tetragonal Fe<sub>2</sub>O<sub>6</sub>SrZr (space group No. 123), under 16 GPa pressure | GGA-PBEsol | volume: 9.5 Å3/atom
trigonal Al<sub>2</sub>NP (space group No. 156) | DFT-LDA | volume: 13.5 Å3/atom